Within rev-vdW-DF2, the reaction C2H2* → 2 CH* on Si-terminated tetragonal WSi2(112) (remark: this method missed its lab check; the surface itself rearranges) is found to have an E_TS − E_IS, with the adsorbed reactant as initial state of 0.96 eV and a TS energy vs. gas-phase reactant of -1.31 eV.